First-principles data

At the r2SCAN meta-GGA level, LaNiPt (space group P-6m2) shows a quadrupole coupling size (Ni) of 10.3 MHz and a highest NQR line (Ni) of 5.14 MHz.

According to r2SCAN+U, Sr2HfMoO6 (space group P21/c) has an elastic constant (C44) of 81.1 GPa, an elastic constant (C55) of 73.9 GPa, an elastic constant (C66) of 91.3 GPa, an elastic constant (C15) of 0.2 GPa, an elastic constant (C25) of 0.6 GPa and an elastic constant (C35) of -2.8 GPa.

According to r2SCAN+U+rVV10, Li4TlMn3Cl12 (space group P1) has an other spins edge below the valence band top of 0.01 eV and an other spins edge above the conduction band bottom of 2.75 eV.

At the r2SCAN meta-GGA level, YCuSi (space group P63/mmc) shows an interband ε2 (3 eV) of 7.8 and an interband ε2 (5 eV) of 9.8.